Calculations on Pu$_{2}$CeO$_{4}$ (No. 227) with r2SCAN+U yield a Pu 5f electron count per atom (filled states) of 5.3, a centroid of the occupied Pu 5f PDOS (E$_{F}$ = 0) of -1.89 eV, an O 2p electron count per atom (filled states) of 4.7 and a centroid of the occupied O 2p PDOS (E$_{F}$ = 0) of -5.65 eV.

Calculations on FeMn$_{3}$N (No. 221) with r²SCAN yield a Mn 3d electron count per atom (filled states) of 5.6, a centroid of the occupied Mn 3d PDOS (E$_{F}$ = 0) of -2.83 eV, a Fe 3d electron count per atom (filled states) of 6.7, a centroid of the occupied Fe 3d PDOS (E$_{F}$ = 0) of -2.76 eV, a N 2p electron count per atom (filled states) of 4.4 and a centroid of the occupied N 2p PDOS (E$_{F}$ = 0) of -6.39 eV.

With r²SCAN, we obtain for Ca2MgCu3 (R-3m) a Cu 3d electron count per atom (filled states) of 9.8 and a centroid of the occupied Cu 3d PDOS (E$_{F}$ = 0) of -2.95 eV.

With r²SCAN, we obtain for La6InSb (P4/mmm) a La 5d electron count per atom (filled states) of 2.3, a centroid of the occupied La 5d PDOS (E$_{F}$ = 0) of -1.20 eV, a La 4f electron count per atom (filled states) of 0.1, a centroid of the occupied La 4f PDOS (E$_{F}$ = 0) of -0.86 eV, an In 5s electron count per atom (filled states) of 1.2 and a centroid of the occupied In 5s PDOS (E$_{F}$ = 0) of -5.24 eV.

With r²SCAN, we obtain for Rb2Mg3ScF12 (R-3m) a Rb 4p electron count per atom (filled states) of 6.0, a centroid of the occupied Rb 4p PDOS (E$_{F}$ = 0) of -7.25 eV, a Sc 3d electron count per atom (filled states) of 1.0, a centroid of the occupied Sc 3d PDOS (E$_{F}$ = 0) of -2.13 eV, a F 2p electron count per atom (filled states) of 5.7 and a centroid of the occupied F 2p PDOS (E$_{F}$ = 0) of -1.34 eV.

With r2SCAN+rVV10, we obtain for Sr2SnGeTe5 (Cmc21) a Te 5s electron count per atom (filled states) of 1.8, a centroid of the occupied Te 5s PDOS (E$_{F}$ = 0) of -11.05 eV, a Te 5p electron count per atom (filled states) of 4.7 and a centroid of the occupied Te 5p PDOS (E$_{F}$ = 0) of -2.47 eV.

Calculations on Tl2Ba2O5 (Pnma) with r²SCAN yield a Tl 6s electron count per atom (filled states) of 0.9, a thallium 6s band centre (filled states only, valence band top at zero) of -5.66 eV, a Tl 6p electron count per atom (filled states) of 0.8, a thallium 6p band centre (filled states only, valence band top at zero) of -3.12 eV, a Ba 5p electron count per atom (filled states) of 5.9 and a barium 5p band centre (filled states only, valence band top at zero) of -11.34 eV.

With r²SCAN, we obtain for Ni$_{4}$CaSb$_{12}$ (No. 204) a Ni 3d electron count per atom (filled states) of 8.9, a centroid of the occupied Ni 3d PDOS (E$_{F}$ = 0) of -2.51 eV, a Sb 5s electron count per atom (filled states) of 1.8, a centroid of the occupied Sb 5s PDOS (E$_{F}$ = 0) of -9.59 eV, a Sb 5p electron count per atom (filled states) of 3.3 and a centroid of the occupied Sb 5p PDOS (E$_{F}$ = 0) of -3.56 eV.

Calculations on Cr$_{2}$MnAg$_{3}$Se$_{6}$ (No. 12) with r²SCAN yield an Ag 4d electron count per atom (filled states) of 9.8, a centroid of the occupied Ag 4d PDOS (E$_{F}$ = 0) of -3.66 eV, a Mn 3d electron count per atom (filled states) of 5.3, a centroid of the occupied Mn 3d PDOS (E$_{F}$ = 0) of -3.31 eV, a Cr 3d electron count per atom (filled states) of 4.7 and a centroid of the occupied Cr 3d PDOS (E$_{F}$ = 0) of -2.20 eV.

Calculations on Bi$_{5}$Ag$_{2}$Sr$_{5}$ (No. 12) with r2SCAN+rVV10 yield an Ag 4d electron count per atom (filled states) of 9.9, a centroid of the occupied Ag 4d PDOS (E$_{F}$ = 0) of -5.14 eV, a Bi 6s electron count per atom (filled states) of 1.8, a centroid of the occupied Bi 6s PDOS (E$_{F}$ = 0) of -10.75 eV, a Bi 6p electron count per atom (filled states) of 4.4 and a centroid of the occupied Bi 6p PDOS (E$_{F}$ = 0) of -2.08 eV.

Calculations on InMoZr$_{2}$ (No. 123) with r²SCAN yield a Zr 4d electron count per atom (filled states) of 3.0, a centroid of the occupied Zr 4d PDOS (E$_{F}$ = 0) of -1.72 eV, a Mo 4d electron count per atom (filled states) of 5.4, a centroid of the occupied Mo 4d PDOS (E$_{F}$ = 0) of -1.53 eV, an In 5s electron count per atom (filled states) of 1.1 and a centroid of the occupied In 5s PDOS (E$_{F}$ = 0) of -6.04 eV.

Calculations on Zn$_{3}$AgCa$_{2}$Ge$_{4}$ (No. 115) with r²SCAN yield a Ge 4p electron count per atom (filled states) of 3.7 and a centroid of the occupied Ge 4p PDOS (E$_{F}$ = 0) of -2.92 eV.